Calculated properties

Formula & Space group & System & Method & Formation energy [eV] \\
\hline
Zn4Cd2S5Se & Cm & neutral Se_i, 36-atom cell, μi = μi(pure element) & GGA-PBEsol & 1.8 \\
Ga2Pd4ScMg & R-3m & neutral Sc_Pd (next to 4 Ga, 3 Mg and 1 Sc), 32-atom cell, μi = μi(pure element) & PET-OMAD-S (machine-learned potential) & 0.9 \\